Calculated properties

- Ta3Al (Cmcm): revTPSS formation energy -0.1 eV per atom; vs expt.: Ta3Al (phase not stated): formation enthalpy = -37.2 kJ/mol (298 K, Knudsen effusion mass spectrometry)
- La4Ir (I41/amd): optB86b-vdW formation energy -0.3 eV per atom
- Zr6O2N (Pnnm, #58): r2SCAN formation energy -1.8 eV per atom
- alpha-AgSbS2 (C2/c, #15): r2SCAN+rVV10 formation energy -0.3 eV per atom; vs expt.: AgSbS2 (phase not stated): formation enthalpy = -103 kJ/mol (298 K, EMF)